[LDA] L12 Ni3Fe (space group Pm-3m), (111) surface, 8.2 Å film (remark: doubtful: it includes the strain energy of another functional's geometry): surface energy γ = 2.56 J m⁻²